First-principles data

## Bi3SbS3Te3 [Cm]
PBE+D3(BJ) results
lattice parameter a: 19.66 Å
b: 4.172 Å
unit-cell edge length c: 7.203 Å
density: 6.955 g cm⁻³
average nearest-neighbor distance: 2.826 Å
conventional unit-cell parameter β: 97.22 °